the (111) twin boundary in monoclinic ZrO2; PBEsol (remark: not checked against measurements); work of separation 1.60 J/m²
the (31-43) twin boundary in hcp Os; r2SCAN (remark: not checked against measurements); work of separation 5.50 J/m²
Σ15 (5-12)[11-2] symmetric tilt grain boundary in fcc Cu; PBEsol (remark: not checked against measurements); work of separation 3.00 J/m²
(302)/[010] symmetric tilt GB of rutile SnO2; HSE06 (remark: not checked against measurements; a lower structure may exist); work of separation 1.42 J/m²
L12-Al3Sc(111)/O (8.1 nm⁻²)/L12-Al3Sc(111) stack, sequence from the lowest layer up, close-packed rows parallel, top and bottom leads aligned; r2SCAN (remark: this method missed its lab check; an idealized interface; a lower structure may exist); work of separation (at the weakest cut) 1.39 J/m²
the MnP-type NiSi(010) / 12.3 C atoms per nm² / MnP-type NiSi(010) junction, listed from the bottom up, close-packed rows parallel; RPBE (remark: the same calculation in r2SCAN missed its lab check; an idealized interface; the parted faces rebuild; a lower structure may exist); work of separation (at the weakest cut) 1.96 J/m²
fcc Au Σ9 (221)[1-10] symmetric tilt GB; r2SCAN (remark: not checked against measurements); work of separation 1.64 J/m²
the (20-25) twin boundary in WC-type TaN; r2SCAN (remark: not checked against measurements); work of separation 4.80 J/m²
Σ49 (853)[-111] symmetric tilt grain boundary in bcc Mo; RPBE (remark: not checked against measurements); work of separation 3.89 J/m²
the Σ59 (553)[1-10] symmetric tilt grain boundary in rock-salt HfN; r2SCAN (remark: not checked against measurements; a lower structure may exist; the cut leaves faces that lie above the crystal's plain ones; may depend on the cell's size); work of separation 3.62 J/m²
the Σ17 (410)[001] symmetric tilt grain boundary in rock-salt TiN; r2SCAN (remark: not checked against measurements); work of separation 1.64 J/m²
Σ19 (532)[-111] symmetric tilt grain boundary in fcc Ir; r2SCAN (remark: not checked against measurements); work of separation 4.61 J/m²
(11-22) twin boundary in WC-type MoP; r2SCAN (remark: not checked against measurements); work of separation 3.20 J/m²
Σ7 (321)[-111] symmetric tilt grain boundary in rock-salt ZrN; RPBE (remark: not checked against measurements); work of separation 2.03 J/m²
Σ37 (610)[001] symmetric tilt grain boundary in diamond-cubic Si; PBEsol (remark: not checked against measurements); work of separation 2.30 J/m²
the (116)[1-10] symmetric tilt grain boundary in C11b WSi2; RPBE (remark: not checked against measurements); work of separation 3.70 J/m²
Σ67 (337)[1-10] symmetrical tilt boundary in face-centered cubic aluminum; PBEsol (remark: not checked against measurements; a lower structure may exist; the work of separation may be too high; may depend on the cell's size); work of separation 1.85 J/m²
(32-53)-twin boundary in A3-structured Ru; r2SCAN (remark: not checked against measurements); work of separation 4.93 J/m²
the (211) twin boundary in C11b MoSi2; PBEsol (remark: not checked against measurements); work of separation 3.60 J/m²
the Σ33 (714)[11-2] symmetric tilt grain boundary in bcc Nb; RPBE (remark: not checked against measurements); work of separation 3.04 J/m²
Σ15 (5-12)[11-2] symmetric tilt grain boundary in bcc Fe; RPBE (remark: not checked against measurements); work of separation 3.09 J/m²
coincidence interface of RuAl(110) with Al-terminated α-Al2O3(0001), 8:5 surface unit cells, twist angle 0°, in-plane strain in Al2O3 of 2.3% and 0.3%; r2SCAN (remark: this method missed its lab check; an idealized interface; a lower structure may exist; the conductor's atoms have changed the termination; the work of separation splits a layer arbitrarily; the interface was relaxed in a higher electronic state); work of separation (each face keeping its interfacial atoms) 2.54 J/m²
(113) twin boundary of TiSi2 in its C54 structure, axes labelled shortest to longest as a, b, c; PBEsol (remark: not checked against measurements); work of separation 3.29 J/m²
the Σ35 (513)[11-2] symmetric tilt grain boundary in fcc Ag; PBEsol (remark: not checked against measurements); work of separation 1.90 J/m²